Calculated properties

1. Hf4ZrN5 (space group R-3m), neutral vacant N site (site 3 of 3), calculated in a cell of 30 atoms: PBE average nearest-neighbor outward relaxation at the defect site 0.047 Å, largest displacement of a host atom 0.054 Å
2. TiVO4 (space group Cmmm), neutral vacant O site (next to 2 Ti and 1 V), calculated in a cell of 24 atoms: PBE average nearest-neighbor outward relaxation at the defect site 0.283 Å, largest displacement of a host atom 0.312 Å
3. GeSi2 (space group P3m1), neutral vacant Si site (site 3 of 8), calculated in a cell of 48 atoms: LDA average nearest-neighbor outward relaxation at the defect site -0.277 Å, largest displacement of a host atom 0.692 Å
4. WMoSe4 (space group Pmmn), neutral antisite Mo on the W sublattice, calculated in a cell of 24 atoms: rev-vdW-DF2 average nearest-neighbor outward relaxation at the defect site -0.002 Å, largest displacement of a host atom 0.005 Å